Calculated properties

When a substitutional Au impurity at the Al site in w-AlN (charge +2, spin 1, about C3v symmetry, nucleus: Al with 4 N at 1.86 to 1.89 Å, 1.89 Å from the atom with the most spin, mean of 6 alike) is calculated with PBEsol on HSE06 geometries, the aluminum-27 nuclear quadrupole coupling eQV_zz/h is 4.49 MHz and the Voronoi atomic spin population ρ is 0.009 electrons.

When Be-Hf co-doped wurtzite GaN with 12.5% Be and 12.5% Hf on the cation sites (fully relaxed, one Ga36Be6Hf6N48 SQS, uniform switching through the layered hexagonal (P6_3/mmc) structure) is calculated with DFT (PBEsol) (remark: the same calculation in r2SCAN+rVV10 missed its lab check; real films switch at far lower fields), the forward-switching intrinsic Ec, from the steepest gradient of the energy–polarization path is 25.8 MV/cm and the intrinsic Ec from the steepest slope of the path (backward) is 25.7 MV/cm.

When an F atom (bonded to B; one of 2 alike) of intact adsorbed BF3 on GaN(10-10) (clean surface) (θ = 1.01 nm⁻²) is calculated with r²SCAN on r²SCAN+rVV10 geometries (remark: partly dissociated, with a bond stretched by over 18%), the ground-state Bader charge of F is -0.85 e, the q_Bader(F) with the core hole (hole charge included) is -0.01 e and the increase in the adsorbate's Bader electron population with the core hole (an overestimate of the charge transfer) is 0.15.

We ran r2SCAN meta-GGA on an O atom (bonded to 2 In and 1 Ga; 3.64 Å from the defect) at interstitial H (charge +1; as a hydroxyl; nearest metals Zn at 2.3 Å, In at 2.4 Å, In at 2.6 Å, In at 2.7 Å and In at 3.5 Å) in amorphous phase of In-Ga-Zn-O with 3:2:1 cation stoichiometry (remark: such values missed their lab check; a learned potential made the glass) and found that its C_Q(¹⁷O) is 5.79 MHz and its asymmetry parameter η of the electric field gradient tensor is 0.37.

When the reaction cyclo[C(CHCH2)CHCHCHCH]* → cyclo[C(CCH2)CHCHCHCH]* + H* on Ru/Si-terminated CsCl-type RuSi(110) precovered with 14.4 Si per nm² (lateral cell area: 0.97 nm²) is calculated with rev-vdW-DF2 (remark: the barrier may be too high, as the path starts above the reactants' lowest state; the surface itself rearranges; the layer rearranges into a higher form than its reference, and a lower one may exist), the carbon-hydrogen distance in the activated complex (bond being broken) is 1.51 angstrom, the absolute value of the transition-state imaginary frequency, frozen slab is 1151 1/cm, the net Bader charge of the adsorbate at the transition state is -2.36 e and the E_ZPE(TS) − E_ZPE(IS) is -0.17 eV.

We ran rev-vdW-DF2//r²SCAN+rVV10 on the ligand transfer F* + B(CH3)3 → CH3* + BF(CH3)2, which hands CH3 to a top Al atom (originally bonded to 6 F) on α-AlF3(01-12) at its sixfold site (1.92 nm² cell) (remark: r2SCAN+rVV10 missed its lab check on barriers; a higher saddle may lie on the way; the saddle may be that of another motion) and found that its activation barrier relative to the adsorbed state is 0.84 eV, its ETS − E_separated reactants is 0.30 eV and its barrier for the reverse step, starting from the adsorbed products is 0.96 eV.

When the Ru(10-11) slab with a single Pt-for-Ru substitution at 2.3 Å depth is calculated with RPBE on rescaled rev-vdW-DF2 geometries (remark: the same calculation in rev-vdW-DF2 missed its lab check on pure metals), the E_f(Pt_Ru) with respect to solid Pt and Ru is 0.29 eV and the segregation energy E_seg with respect to the same type of site at a depth of 4.4 Å (negative if this site is favoured) is 0.31 eV.

When Al(iPr-amd)(C2H5)2 adsorbed on Al/Cu-terminated η2-CuAl(001) (axes b < c < a) (iPr-amd: N,N'-diisopropylacetamidinate) is calculated with rev-vdW-DF2 (remark: this method missed its lab check; some starts fell apart, so it may be short-lived), the binding energy to the surface (negative if bound) is -1.25 eV and the formation energy ΔEf with respect to solid aluminum and gaseous CH4, NH3 and H2 is 6.96 eV.